Calculated properties

Calculations on polar o-HfO2 with 9.38% of the cations replaced by Cd and 4.69% of the O sites left vacant as compensation (stress-free, one quasi-random Hf29Cd3O61 cell, uniform polarization reversal with oxygen crossing the cation planes, through Pbcm) with HSE06 on r²SCAN+rVV10 geometries (remark: not checked against measurements; includes an atom's hop to another site) yield a switching barrier of 197.5 meV per formula unit.